With r²SCAN+rVV10, we obtain for a-Sb2SeS (remark: a learned potential made the glass; its conductivities tend to be high) a Cahill–Pohl κ_min at 300 K of 0.29 W/m-K, a Cahill–Pohl κ_min in the high-temperature limit of 0.29 W/m-K, a longitudinal speed of sound of 2.37 km s⁻¹ and a transverse acoustic velocity of 1.31 km s⁻¹.

With r²SCAN+rVV10, we obtain for a-GeTeS (atomic ratio Ge:Te:S = 26:49:25) (remark: a learned potential made the glass; its conductivities tend to be high) a Cahill–Pohl κ_min at 300 K of 0.27 W/m-K, a Cahill–Pohl κ_min in the high-temperature limit of 0.28 W/m-K, a longitudinal speed of sound of 2.36 km s⁻¹ and a transverse acoustic velocity of 1.33 km s⁻¹.

With r²SCAN+rVV10, we obtain for a-GeSbTe (atomic ratio Ge:Sb:Te = 31:33:36) (remark: a learned potential made the glass; its conductivities tend to be high) a Cahill–Pohl κ_min at 300 K of 0.30 W/m-K, a Cahill–Pohl κ_min in the high-temperature limit of 0.31 W/m-K, a longitudinal speed of sound of 2.62 km s⁻¹ and a transverse acoustic velocity of 1.45 km s⁻¹.

Calculations on a-In–Zn–Sn–O (30.8 at.% In, 7.8 at.% Zn, 2.5 at.% Sn and 58.9 at.% O) with r²SCAN+rVV10 (remark: a learned potential made the glass) yield a Cahill–Pohl κ_min at 300 K of 0.90 W/m-K, a Cahill–Pohl κ_min in the high-temperature limit of 1.0 W/m-K, a longitudinal speed of sound of 5.00 km s⁻¹ and a transverse acoustic velocity of 2.48 km s⁻¹.

Calculations on a-Si–La–B–Ge–O (17.9 at.% Si, 7.5 at.% La, 6.8 at.% B, 3.6 at.% Ge and 64.3 at.% O) with r²SCAN+rVV10 (remark: a learned potential made the glass) yield a Cahill–Pohl κ_min at 300 K of 0.90 W/m-K, a Cahill–Pohl κ_min in the high-temperature limit of 0.99 W/m-K, a longitudinal speed of sound of 4.82 km s⁻¹ and a transverse acoustic velocity of 2.70 km s⁻¹.

With r²SCAN+rVV10, we obtain for a-Nb–Hf–O (16.5 at.% Nb, 14.1 at.% Hf and 69.4 at.% O) (remark: a learned potential made the glass) a Cahill–Pohl κ_min at 300 K of 0.87 W/m-K, a Cahill–Pohl κ_min in the high-temperature limit of 0.95 W/m-K, a longitudinal speed of sound of 4.63 km s⁻¹ and a transverse acoustic velocity of 2.51 km s⁻¹.

Calculations on a-Zr–La–O–N (23.4 at.% Zr, 15.6 at.% La, 42.7 at.% O and 18.3 at.% N) with r²SCAN+rVV10 (remark: a learned potential made the glass) yield a Cahill–Pohl κ_min at 300 K of 0.85 W/m-K, a Cahill–Pohl κ_min in the high-temperature limit of 0.95 W/m-K, a longitudinal speed of sound of 5.16 km s⁻¹ and a transverse acoustic velocity of 2.64 km s⁻¹.

With r²SCAN+rVV10, we obtain for a-Al–Ge–Te–O (11.3 at.% Al, 2.5 at.% Ge, 21.5 at.% Te and 64.8 at.% O) (remark: a learned potential made the glass) a Cahill–Pohl κ_min at 300 K of 0.68 W/m-K, a Cahill–Pohl κ_min in the high-temperature limit of 0.72 W/m-K, a longitudinal speed of sound of 3.60 km s⁻¹ and a transverse acoustic velocity of 2.11 km s⁻¹.

With r²SCAN+rVV10, we obtain for amorphous As45Se55 (remark: a learned potential made the glass; its conductivities tend to be high) a Cahill–Pohl κ_min at 300 K of 0.26 W/m-K, a Cahill–Pohl κ_min in the high-temperature limit of 0.26 W/m-K, a longitudinal speed of sound of 2.19 km s⁻¹ and a transverse acoustic velocity of 1.15 km s⁻¹.

Calculations on a-InSeS (atomic ratio In:Se:S = 15:66:19) with r²SCAN+rVV10 (remark: a learned potential made the glass; its conductivities tend to be high) yield a Cahill–Pohl κ_min at 300 K of 0.29 W/m-K, a Cahill–Pohl κ_min in the high-temperature limit of 0.29 W/m-K, a longitudinal speed of sound of 2.36 km s⁻¹ and a transverse acoustic velocity of 1.26 km s⁻¹.

Calculations on a-GeAsSe (atomic ratio Ge:As:Se = 21:46:33) with r²SCAN+rVV10 (remark: a learned potential made the glass; its conductivities tend to be high) yield a Cahill–Pohl κ_min at 300 K of 0.33 W/m-K, a Cahill–Pohl κ_min in the high-temperature limit of 0.34 W/m-K, a longitudinal speed of sound of 2.62 km s⁻¹ and a transverse acoustic velocity of 1.46 km s⁻¹.

With r²SCAN+rVV10, we obtain for a-Si–Al–O–N (29.3 at.% Si, 12.6 at.% Al, 19.2 at.% O and 38.9 at.% N) (remark: a learned potential made the glass) a Cahill–Pohl κ_min at 300 K of 1.5 W/m-K, a Cahill–Pohl κ_min in the high-temperature limit of 2.1 W/m-K, a longitudinal speed of sound of 9.05 km s⁻¹ and a transverse acoustic velocity of 5.20 km s⁻¹.